Calculated properties

| formula | space group | system | functional | remark | result |
|---|---|---|---|---|---|
| (Li, Sc)-codoped ZnO in the rocksalt structure (25% and 25% of cation sites, respectively) | - | fully relaxed, single Zn24Li12Sc12O48 SQS | r²SCAN+rVV10 | - | mean Bader charge of Zn 1.32 e; mean Bader charge of Sc 2.06 e; mean Bader charge of Li 0.90 e; mean Bader charge of O -1.40 e |
| Al2O3 on InGa3Zn2O8 (both amorphous) | - | Zn atom (bonded to 4 O at 1.92 to 2.06 Å; 1.7 Å into the amorphous InGa3Zn2O8 from the interface) in a stack | HSE06 ΔSCF | atoms' shifts narrowly missed their lab check; one small model of the interface | core-level Zn 2p binding-energy shift (relative to the mean line inside the amorphous InGa3Zn2O8) -0.18 eV |
| Hf1 O2 | - | recoiling Hf atom, monoclinic baddeleyite structure, axes a < b < c, β = 99°, bonded to 7 O, 192-atom cell at 0 K, kicked about 3° off [100], 33° from pointing at a bonded neighbour, on a line that passes 1.1 Å from the O atom 1.7 Å ahead, one trajectory after a recoil of 14.3 eV | r2SCAN | not checked against measurements | energy stored in the relaxed damage 2.84 eV |
| the gas-phase dissociation MoO2FCl → MoO2Cl + F | - | - | CCSD(T)//ωB97X-D3(BJ) | not checked against measurements; some of this molecule's thresholds have a large triples correction | bond dissociation energy at 0 K 5.54 eV |
| an isolated pair of neutral Ga and In atoms | - | lowest electronic state found, relative to the separate atoms | scalar-relativistic ωB97M-V | not checked against measurements | interaction energy (2.2 Å apart) -0.195 eV; interaction energy (2.4 Å apart) -0.784 eV |
| Ge (Fd-3m) with Bi on 1.85% of the Ge sites (8.1×10²⁰ cm⁻³) | - | periodic array of neutral dopants, at the undoped r2SCAN lattice, no spin-orbit coupling, conduction band edge taken at L | r2SCAN | not checked against measurements | Fermi level above the conduction band edge (undoped host with as many electrons in rigid bands) 0.436 eV; density of states at the Fermi level (undoped host with as many electrons in rigid bands) 5e+21 per eV per cm³ |
| LuNi2Ge2 | I4/mmm | - | r2SCAN | not checked against measurements | product ρλ of resistivity and mean free path (constant mean free path, along a) 12.2 ×10⁻¹⁶ Ω m²; product ρλ of resistivity and mean free path (constant mean free path, along c) 8.52 ×10⁻¹⁶ Ω m²; product ρλ of resistivity and mean free path (constant mean free path, averaged over directions) 10.7 ×10⁻¹⁶ Ω m² |
| gaseous SiH3(nBu) | - | - | PBE0-D3(BJ) | - | Si-H distance (centre to ligand) 1.489 Å; Si-C distance (centre to ligand) 1.875 Å; intrinsic atomic orbital charge on the central Si 0.64 e; Bader charge on the central Si 2.71 e |
| gaseous HfCl3(NEt2) | - | name: trichloro(diethylamido)hafnium | ωB97M-V//ωB97X-D3(BJ) | - | change in the cation's energy on relaxing from the neutral's geometry -0.61 eV |
| the reaction NO* → N* + O* on Mo(110) precovered with 10.7 O per nm² | - | 1.12 nm² cell | RPBE//rev-vdW-DF2 | not checked against measurements; the layer rearranges into a higher form than its reference, and a lower one may exist; the layer has a lower arrangement that the search missed | reaction energy (each species adsorbed separately) -2.97 eV |
| an isolated pair of neutral Be and Kr atoms | - | lowest electronic state found, positive if the Kr end is positive | scalar-relativistic r²SCAN | - | dipole moment (0.35 Å apart) -0.45 D; dipole moment (0.4 Å apart) -1.15 D; dipole moment (0.45 Å apart) -1.08 D; dipole moment (0.5 Å apart) -0.80 D; dipole moment (0.6 Å apart) -0.05 D; dipole moment (0.7 Å apart) 2.63 D |
| hexagonal La1 Pd5 | P6/mmm | cell and coordinates from the r²SCAN meta-GGA | r²SCAN + spin-orbit coupling | - | ballistic conductance per area (across the (0001) plane) 0.725 ×10¹⁵ S/m²; ballistic conductance per area (across the (10-10) plane) 0.482 ×10¹⁵ S/m²; ballistic conductance per area (across the (11-20) plane) 0.491 ×10¹⁵ S/m²; ballistic conductance per area (across the (10-11) plane) 0.683 ×10¹⁵ S/m² |
| aqueous-phase Si–Cl bond breaking induced by the HF2⁻ ion in SiH(SiH3)2–Cl (model cluster for halogen-etched silicon) | - | associative attack at 1 molar etchant, with 3 more water molecules included explicitly | ωB97M-V/C-PCM//B3LYP-D4 | this method missed its lab check; rough, as its top isn't a saddle | Gibbs energy barrier at 25 °C (largest rise from the reactants or any minimum reached first) 32.7 kJ/mol; log10 of the Eyring rate per bond in s⁻¹ (25 °C, 1 mol/L of etchant) 7.1 |
| cubic N1 Zr1 | Fm-3m | vacancy-mediated copper diffusion, substitutional on the Zr site, paired with V_Zr | PBEsol on r²SCAN geometries | the same calculation in r2SCAN missed its lab check | activation energy of diffusion at a fixed vacancy concentration 2.93 eV |
| SiCl2F(ads) → SiClF(ads) + Cl(ads) on Si-terminated tetragonal WSi2(112) | - | - | harmonic transition-state theory on rev-vdW-DF2 | this method missed its lab check on barriers; the saddle has no imaginary mode on a rigid slab; the surface itself rearranges | log10 of the forward rate constant in s⁻¹ (200 °C) 10.9; log10 of the forward rate constant in s⁻¹ (300 °C) 11.1; log10 of the forward rate constant in s⁻¹ (400 °C) 11.3; log10 of the backward rate constant in s⁻¹ (300 °C, per site at unit coverages) 8.4 |
| post-reactive complex for MoO2I2 + SiH(CH3)3 → MoH(O)2I + SiI(CH3)3 (ligand exchange, gas phase) | - | total electron spin 0 | PW6B95-D3(BJ)//ωB97X-D3(BJ) | not checked against measurements | enthalpy at 298 K relative to the separated reactants 13.8 kJ/mol |
| ZnEt2 adsorbed on Ge(100)-(2×1), with one H on each dimer atom | - | coverage 0.78 per nm², intact | r²SCAN+rVV10 | not checked against measurements; at best metastable, as a reacted form is lower in r2SCAN+rVV10 | adsorption energy (negative if bound) -0.58 eV |
| manganese at the coincidence-lattice interface of iridium (111) with the titanium-terminated (111) face of TiN | - | preferred site, area per solute 1.02 nm², surface cell ratio 16:13, relative rotation 13.9°, residual TiN strain 0.8% / 0.8% | r2SCAN | an idealized interface, with no sites tried inside the TiN | shortest Mn-Ir distance from the solute 2.69 Å; Bader charge of the Mn solute 1.01 e; Hirshfeld magnetic moment of the Mn solute 3.55 μB; Voronoi volume of the Mn solute 14.3 Å³ |
| the gas-phase ion-pair formation e⁻ + SMe → H2CS⁺ + H⁻ + e⁻ | - | parent molecule: methanethiyl radical | r²SCAN-D4//ωB97X-D3(BJ) | not checked against measurements | thermochemical threshold energy at 0 K 10.80 eV |
| amorphous Si2N2O with 1.7 NH2, 3.4 OH and 3.4 NH per nm² | - | reaction Ge2H6 → Ge2H5* + H* (with the H going to the surface's N or O, opening one of the surface's Si-N bonds), 1.18 nm² cell, gas at 10 Pa | transition-state theory on HSE06-D3(BJ)//r²SCAN+rVV10 | r2SCAN+rVV10 missed its lab check on sticking probabilities; an unconfirmed saddle; its edge-sharing tetrahedra may be unusually reactive; one patch of a glass that a learned potential made; the product can fall back, so it assumes a further step that takes 1 s; the saddle may be that of another motion; the slab has a lower form; with estimated vibrations | log10 of the net rate per site in s⁻¹, ignoring competing reactions (150 °C) -13.2; log10 of the net rate per site in s⁻¹, ignoring competing reactions (250 °C) -12.7; log10 of the net rate per site in s⁻¹, ignoring competing reactions (350 °C) -12.7; log10 of the net rate per site in s⁻¹, ignoring competing reactions (450 °C) -12.7 |
| α-quartz GeO2 | P3_121 | pair made of an oxygen monovacancy and a germanium monovacancy (V_O–V_Ge), ground-state configuration in each charge state | HSE06 | the supercell may bias an open shell's anisotropy; not checked against measurements | change in formation energy at a hydrostatic volume change of -1.5% (charge +1, Fermi level at the valence band top) -64 meV; change in formation energy at a hydrostatic volume change of +1.5% (charge +1, Fermi level at the valence band top) 59 meV; change in formation energy at -2% biaxial strain in the (001) plane (charge +1, Fermi level at the valence band top) -214 meV; change in formation energy at +2% biaxial strain in the (001) plane (charge +1, Fermi level at the valence band top) 206 meV; change in formation energy at -1% strain under uniaxial stress along [100] in the most favourable orientation (charge +1, Fermi level at the valence band top) -151 meV; change in formation energy at +1% strain under uniaxial stress along [100] in the most favourable orientation (charge +1, Fermi level at the valence band top) -42 meV |
| aqueous Si–N cleavage of the SiF3-N(SiH3)2 cluster model of SiN_x with water as the reactant and H2SO4 as the promoter | - | reactants plus 3 explicit H2O, preformed etchant complex conc. 1 M, associative mechanism | PBE0-D3(BJ)/SMD//B3LYP-D4 | this method missed its lab check | Gibbs energy of the reactant complex relative to the separated reactants (25 °C) 29.1 kJ/mol; Gibbs energy of the first transition state relative to the separated reactants (Si-O forms and H transfer, 25 °C) 47.8 kJ/mol; Gibbs energy of the first intermediate relative to the separated reactants (adduct, 25 °C) 35.6 kJ/mol; Gibbs energy of the second transition state relative to the separated reactants (H transfer, 25 °C) 45.0 kJ/mol; Gibbs energy of the second intermediate relative to the separated reactants (adduct, 25 °C) 24.4 kJ/mol; Gibbs energy of the third transition state relative to the separated reactants (Si-O forms, 25 °C) 54.2 kJ/mol |
| P21/c Hf0.5Zr0.5O2 with 12.5% of the cations replaced by Gd and 12.5% by Nb | - | fully relaxed, single Hf12Zr12Gd4Nb4O64 SQS | LDA | not checked against measurements | shortest edge of the pseudocubic cell 5.085 Å; middle edge of the pseudocubic cell 5.196 Å; longest edge of the pseudocubic cell 5.232 Å |
| surface reaction CH3CH2OH(ad) → CH3CH2O(ad) + H(ad) on ethylbenzene-modified Ru(0001) (1.3 molecules nm⁻²) | - | 1.59 nm² cell, PhEt: ethylbenzene | r²SCAN+rVV10//rev-vdW-DF2 | the same calculation in rev-vdW-DF2 missed its lab check on clean surfaces' barriers; the clean surface's cell may differ in width | energy of the transition state less that on the clean surface, both relative to the gas 0.11 eV |